DFT results

PBE0-D3(BJ) gives the gas-phase reaction CoBr2 → CoBr + Br a bond dissociation enthalpy at 298 K of 356.5 kJ/mol and a reaction entropy at 298 K and 1 bar of 123 J/(mol K).